Calculated properties

crystal & space group & system & functional & remark & result \\
\hline
La2PoTe & P4/mmm & - & DFT-LDA & doubtful: it includes the strain energy of another functional's geometry & ΔE_mix vs. Fm-3m LaPo and Fm-3m LaTe 7.931 meV per atom \\
monoclinic PdAu₆In₂ (010) & C2/m, #12 & 8.2 Å thick film & optB88-vdW & - & calculated VBM–CBM gap 0.00 eV \\
monoclinic ordered MoS₀.₅SeTe₀.₅ & C2/m, #12 & 2D sheet, 1-layer slab & r2SCAN+D3(BJ) & - & formation energy from the elements -0.61 eV/atom \\
tetragonal Sc₂Pd₂Ag (100) & P4/mbm, #127 & 11.0 Å thick film & SOGGA & - & E_vac − E_F 3.60 eV \\
tetragonal FeSn₂ & I4/mcm, #140 & Na-for-Fe substitution (Na(Fe)), sublattice concentration 1/8 & GGA-PBEsol & not the ground state & electronic density of states near the Fermi level (within about 0.4 eV) 0.630 states/eV per atom; spin polarisation in the vicinity of the Fermi level -26.00 %; net spin magnetization integrated over the cell 9.896 Bohr magnetons; maximum local spin moment 1.952 Bohr magnetons \\
TaMoReSe6 & Cm & sheet, 3 layers & HSE06+D3 & - & cleaving energy 0.36 J/m^2 \\
tetragonal La₄CuZn & P4/mmm, #123 & Ni-for-Cu substitution (Ni(Cu)), sublattice concentration 1/4 & r²SCAN & - & length of lattice vector a 3.758 Å; c 12.78 Å; average distance from the dopant site to its 8 nearest neighbors 3.064 Å; relative variation of the volume per atom 0.147 % \\
tetragonal PtCu₃ (100) & I4/mmm, #139 & 3.7 Å thick film & HSE & doubtful: it includes the strain energy of another functional's geometry & surface energy per unit area 1.59 J/m^2 \\
tetragonal La₇Bi₂SbN₂ & I4/mmm, #139 & - & r²SCAN & - & length of lattice vector a 5.051 Å; c 26.97 Å \\
B20 NiSi & P213 & V substituting for Si, 1 in 16 & GGA-PBEsol & - & substitution energy -0.01 eV \\
orthorhombic BaS₃ & P2₁2₁2, #18 & La-for-Ba substitution (La(Ba)) (10-fold site), sublattice concentration 1/8 & r²SCAN & - & length of lattice vector a 8.386 Å; unit cell dimension b 10.02 Å; c 5.025 Å; average distance from the dopant site to its 10 nearest neighbors 3.099 Å; relative variation of the volume per atom -2.811 % \\
monoclinic InMnI₃ & C2/m, #12 & - & r²SCAN & not the ground state & CBM effective mass 2.07 m0 \\
VRu3 & Pm-3m & (111) surface, 13.0 Å film & vdW-DF-cx & - & calculated VBM–CBM gap 0.00 eV \\
tetragonal WS₂O & P4/mmm, #123 & - & vdW-DF-C09 & - & volume 20.7 Å³/atom \\
monoclinic ThPo₂Br₂ (001) & C2/m, #12 & 13.5 Å thick film & HSE & - & ionization energy 5.05 eV \\
orthorhombic InAlBSb₃ & Imm2, #44 & - & r²SCAN & - & calculated VBM–CBM gap 0.00 eV \\